crystal  space group  functional  remark  result
tetragonal CHN  -  DFT-LDA  doubtful: it relaxed to a cell whose proportions differ from the given one's by over 8%  lowest optical phonon at the zone centre (negative if imaginary) 271.4 cm⁻¹
AlAuTi2  #139  PBEsol+DMFT  -  largest lasting moment of a d shell in the paramagnet 0.454 μB; largest instantaneous moment of a d shell 1.701 μB; mass enhancement of the quasiparticles 1.455
FePdPtTe6  #149  BLYP  -  density of states within about 0.2 eV of the Fermi level 0.618 states/eV per atom; spin polarisation near the Fermi level -34.30 %; largest spin moment on one atom 0.689 μB
Pt2Zr  #71  HSE06 hybrid DFT  -  computed band gap 0.00 eV